Q: What does r2SCAN give for C on O's site next to Sc on Hf's site in monoclinic HfO2 [P21/c] (charge +1, at a 3-fold site of O, C1 symmetry) (remark: the ground state's spin is unsure)?
A: The bond length C-O (at the defect) is 1.321 Å and the net spin moment is 2 μB.

Q: What does r2SCAN+rVV10 give for a C atom (bonded to O and Ru, and to 2 Co of the surface) of intact adsorbed tricarbonyl(1,3-cyclohexadiene)ruthenium on bare Co(0001) (coverage 1.19 per nm²)?
A: The bond length C-O is 1.25 Å, the bond length C-Ru is 1.98 Å, the shortest bond length C-Co (to the surface) is 1.85 Å, the longest bond length C-Co (to the surface) is 2.20 Å and the height above the adsorbate-free surface's top heavy atom is 1.5 Å.

Q: What does r2SCAN+rVV10 give for a C atom (in a molecule with no bond to the surface; bonded to O and 2 C; one of 4 alike) of intact adsorbed Pd(acac)2 on low-cristobalite SiO2 (101) facet terminated by single silanols at 4.9/nm² (coverage 0.61 per nm²)?
A: The bond length C-O is 1.28 Å, the shortest bond length C-C is 1.40 Å, the longest bond length C-C is 1.49 Å and the height above the adsorbate-free surface's top heavy atom is 1.9 Å.